First-principles data

NH2/NH-terminated β-Si3N4(0001) (6.0 NH2 nm⁻², 6.0 NH nm⁻²), band of the rock of CH3 bonded to N (mixed with the Hf-N stretch of N bonded to two C and Hf; the 4th highest in wavenumber of 4 such; one mode per cell) at the reacting site after the step N-H* + HfCp(NMe2)3 → N-Hf(C5H5)(NMe2)2* + HNMe2, 1.5 nm² supercell by DFT-PBEsol (remark: not checked against measurements; the product may have lower forms; less sure, as it couples to atoms that were held; rough, from few k-points) → per-cell infrared absorption intensity summed over x and y in the surface plane 10 km/mol
(010)-oriented monoclinic HfO2 between two (001)-oriented TiN electrodes with O added at an areal density of 7.5 nm⁻², Ti atom (bonded to 3 O at 1.83 to 1.98 Å and 2 N at 2.05 to 2.08 Å; 0.8 Å outside the electrode's outer plane) in a stack by PBEsol ΔSCF on r2SCAN geometries (remark: atoms' shifts narrowly missed their lab check; one small model of the interface) → Ti 2p3/2 core-level binding energy referenced to EF and calibrated against one experimental peak 456.64 eV, XPS binding-energy shift of Ti 2p referenced to the average line in the electrode's interior 1.06 eV, ΔEB(Ti 2p, initial state) relative to the electrode interior mean 0.77 eV, total minus initial-state Ti 2p core-level shift, both referenced to the mean line inside the electrode 0.29 eV
nitrogen-doped ZrO2, monoclinic P21/c polymorph, 3.12% anion-site substitution, 1.56% of O sites vacant as compensation, epitaxially constrained to the polar phase's 0% biaxially strained (111) plane, in its own most stable orientation, Zr32O61N2 cell by DFT-PBEsol (remark: not checked against measurements; the monoclinic phase is strongly distorted) → short lattice constant of the pseudocubic cell 5.091 Å, intermediate edge length of the pseudocubic cell 5.183 Å, longest cell edge in the pseudocubic setting 5.388 Å
dissociation of adsorbed SiHF into SiH* and F* on Si-terminated t-WSi2(112) (tetragonal) by harmonic transition-state theory on r2SCAN+rVV10//rev-vdW-DF2 (remark: the same calculation in rev-vdW-DF2 missed its lab check on barriers; the surface itself rearranges) → log10 of the forward rate constant in s⁻¹ at 200 °C 6.1, log10 of the forward rate constant in s⁻¹ at 300 °C 7.2, log10 of the forward rate constant in s⁻¹ at 400 °C 8.0, log10 of the backward rate constant in site⁻¹ s⁻¹ at 300 °C and unit coverages 3.7
(100) surface of β-ZrF4, ligand transfer F* + AlCl3 → Cl* + AlFCl2, which hands Cl to a top Zr atom (originally bonded to 6 F), surface unit cell of 1.54 nm² by transition-state theory on rev-vdW-DF2//r2SCAN+rVV10 (remark: r2SCAN+rVV10 missed its lab check on barriers; a higher saddle may lie on the way; a lower path may exist; the products lie above the transition state) → log10 of the rate coefficient in s⁻¹ for crossing the activation barrier from the adsorbed state, 150 °C 12.0, log10 of the rate coefficient in s⁻¹ for crossing the activation barrier from the adsorbed state, 250 °C 12.1, log10 of the rate coefficient in s⁻¹ for crossing the activation barrier from the adsorbed state, 350 °C 12.2
the gas-phase reaction Ga(nacnac) → Ga + nacnac, nacnac: N,N'-dimethyl-2,4-pentanediiminato by a collision-limit estimate on PBE0-D3(BJ) (remark: not checked against measurements) → upper-limit estimate of log10(k∞ / s⁻¹) at T = 200 °C -24.2, upper-limit estimate of log10(k∞ / s⁻¹) at T = 300 °C -16.8, upper-limit estimate of log10(k∞ / s⁻¹) at T = 400 °C -11.6
the gas-phase dissociation SnH2(SiH3) → SnH2 + SiH3 by CCSD(T)//ωB97X-D3(BJ) (remark: not checked against measurements) → ΔE_diss(0 K) 1.70 eV
reaction Pt(MeCp)(CH2)(CH3)2* → Pt(MeCp)(CH3)2* + CH2* on Pt(111) by harmonic transition-state theory on optB88-vdW//rev-vdW-DF2 (remark: the same calculation in rev-vdW-DF2 missed its lab check on barriers) → log10 of the forward rate constant in s⁻¹ at 200 °C 10.0, log10 of the forward rate constant in s⁻¹ at 300 °C 10.5, log10 of the forward rate constant in s⁻¹ at 400 °C 10.9, log10 of the backward rate constant in site⁻¹ s⁻¹ at 300 °C and unit coverages 6.2
gaseous SiMe3(OCH2CF3), name: trimethyl(2,2,2-trifluoroethoxy)silane by ωB97X-D3(BJ) → zero point energy (ZPE) 4.364 eV
gas-phase reaction Si(CH3)2(N(CH3)2)2 + Si(OH)(CH3)(OSiH3)2 → Si(CH3)(OSiH3)2(OSi(CH3)2(N(CH3)2)) + HN(CH3)2, second reactant: a molecular model of a silanol beside a methyl; surface modeled: a low-k organosilicate by transition-state theory with Eckart tunneling on PBE0-D3(BJ)//ωB97X-D3(BJ) (remark: not checked against measurements; part of the path wasn't followed, so the barrier may be higher) → log10 rate constant (cm3 molecule-1 s-1, 100 °C, high-P limit) -22.4, log10 rate constant (cm3 molecule-1 s-1, 200 °C, high-P limit) -21.5, log10 rate constant (cm3 molecule-1 s-1, 300 °C, high-P limit) -20.8, log10 rate constant (cm3 molecule-1 s-1, 400 °C, high-P limit) -20.4
epsilon-Cu3Sn (Pmmn), (011) top surface, current in that plane and perpendicular to [100], single crystal with fully diffuse surfaces, with the a axis shorter than b by r2SCAN + a Boltzmann size-effect model (remark: not checked against measurements; its bulk resistivity comes from a calculation that missed its lab check) → electrical resistivity as a 5 nm thin film at 295 K 15.3 μΩ cm, electrical resistivity as a 10 nm thin film at 295 K 11.0 μΩ cm, electrical resistivity as a 20 nm thin film at 295 K 8.69 μΩ cm
ZrO2 in the antipolar Pbca structure, dual-substituted on the cation sublattice with 6.25% La and 6.25% Ta, zero external stress, random alloy modelled by one Zr28La2Ta2O64 SQS by DFT (LDA) (remark: not checked against measurements) → short lattice constant of the pseudocubic cell 5.023 Å, intermediate edge length of the pseudocubic cell 5.062 Å, longest cell edge in the pseudocubic setting 5.224 Å
amorphous In-Ga-Zn-O (In:Ga:Zn = 1:1:2), O atom (neighbours Ga at 1.89 Å (which has 4 O), Zn at 1.98 Å (4 O), In at 2.03 Å (4 O)), quenched structure 4, no defects by HSE06 ΔSCF on r2SCAN geometries (remark: not checked against measurements; a learned potential made the glass) → O 1s binding energy relative to the average for oxygen in the defect-free film 0.31 eV
otherwise H-covered Si(001)-2×1 with unrebonded SB steps, reaction C2H2(g) → C2H2* (addition to dangling bonds; one C atom bonds to each site) at two neighbouring atoms of a step's edge (bare Si and bare Si), 4.73 nm² cell by rev-vdW-DF2//r2SCAN+rVV10 (remark: not checked against measurements) → E_rxn (product vs. separated reactants) -3.32 eV
3C-SiC, Ag substituting for C (AgC) by r2SCAN with HSE06 band edges (remark: less sure for a partly filled d or f shell) → (2+/+) thermodynamic transition level above the valence band edge 1.73 eV, (2+/+) thermodynamic transition level below the conduction band edge 0.50 eV
cubic Y2O3, Ta substituting for Y (TaY), 24d site, 6-fold O coordination, mean distance 2.28 Å by DFT-r2SCAN → Bader charge of the Ta atom in charge state +2 2.99 e, Bader charge of the Ta atom in charge state 0 2.03 e, Bader charge of the Ta atom in charge state -1 1.59 e